Calculated properties

Q: What does optB88-vdW give for W2Nb4C5Si [P3m1] (remark: doubtful: it includes the strain energy of another functional's geometry)?
A: The energy of formation is -0.24 eV per atom.